| compound | symmetry | system | functional | remark | result |
|---|---|---|---|---|---|
| α-quartz SiO2 | P3221 | vacancy of O next to a vacancy of O, charge +1, spin 1/2, about C1 symmetry, nucleus: O with 2 Si at 1.61 to 1.64 Å, 1.64 Å from the atom with the most spin, the higher in isotropic coupling's size of 2 such | PBEsol on HSE06 geometries | this charge is never the stable one | ¹⁷O isotropic hyperfine coupling constant -52.9 MHz; b(¹⁷O) in A∥ = a + 2b -7.43 MHz; ¹⁷O NQCC -5.02 MHz; N↑ − N↓ in the atom's Voronoi cell 0.056 electrons |
| an isolated pair of neutral Zr and Sn atoms | - | lowest electronic state found, relative to the separate atoms | scalar-relativistic ωB97M-V | not checked against measurements | pair potential V(r) at r = 0.7 Å 992.7 eV; pair potential V(r) at r = 0.8 Å 590.7 eV; pair potential V(r) at r = 0.9 Å 364.5 eV; pair potential V(r) at r = 1 Å 234.6 eV; pair potential V(r) at r = 1.1 Å 155.7 eV; pair potential V(r) at r = 1.2 Å 105.0 eV |